{"compound": "cubic Mo3NZn3", "space_group": "Fd-3m", "method": "PBEsol", "rigidity modulus [GPa]": 119, "elastic modulus (E) [GPa]": 306}
{"compound": "Ba3CaGe2", "space_group": "P21/m", "method": "r2SCAN+rVV10", "rigidity modulus [GPa]": 16, "elastic modulus (E) [GPa]": 41}
{"compound": "orthorhombic GaGeHf", "space_group": "Cmcm", "method": "r²SCAN", "rigidity modulus [GPa]": 76, "elastic modulus (E) [GPa]": 187}
{"compound": "monoclinic BiCa2MnO6", "space_group": "P2_1/c", "method": "r²SCAN", "rigidity modulus [GPa]": 74, "elastic modulus (E) [GPa]": 191}
{"compound": "tetragonal Ag2BeSiTe4", "space_group": "I-4", "method": "r²SCAN", "rigidity modulus [GPa]": 20, "elastic modulus (E) [GPa]": 53}
{"compound": "cubic Ba2CaO6W", "space_group": "Fm-3m", "method": "r²SCAN", "rigidity modulus [GPa]": 71, "elastic modulus (E) [GPa]": 179}
{"compound": "triclinic Ba8O32Sr7Zr", "space_group": "P1", "method": "r²SCAN", "rigidity modulus [GPa]": 31, "elastic modulus (E) [GPa]": 81}
{"compound": "orthorhombic GdHg5", "space_group": "Cmmm", "method": "r²SCAN", "rigidity modulus [GPa]": 13, "elastic modulus (E) [GPa]": 36}
{"compound": "orthorhombic AlCuHf", "space_group": "Amm2", "method": "r²SCAN", "rigidity modulus [GPa]": 84, "elastic modulus (E) [GPa]": 209}
{"compound": "ZrPt6Sn", "space_group": "P4/mmm", "method": "r2SCAN+rVV10", "rigidity modulus [GPa]": 85, "elastic modulus (E) [GPa]": 227}
{"compound": "tetragonal AsCu8", "space_group": "I4/mmm", "method": "r²SCAN", "rigidity modulus [GPa]": 45, "elastic modulus (E) [GPa]": 124}
{"compound": "rhombohedral BaCu2Ga", "space_group": "R-3m", "method": "PBEsol", "rigidity modulus [GPa]": 23, "elastic modulus (E) [GPa]": 61}